Computed values

Compound; Symmetry; Functional; Mean atomic volume [Å³/atom]
Hg2SSe; R3m; GGA-PBE; 28.9